Calculations on the (110) face of L10 FePt in P4/mmm (slab thickness = 5.7 Å) with LDA yield an electronic density of states near the Fermi level (within about 0.2 eV) of 1.062 states/eV per atom, a spin polarisation of the electronic states near the Fermi level of -44.45 % and a maximum local spin moment of 2.992 μ_B.
Calculations on the (100) face of CuSe2 in Pnnm (slab thickness = 12.7 Å) with GGA-PBE yield an electronic density of states near the Fermi level (within about 0.2 eV) of 0.520 states/eV per atom.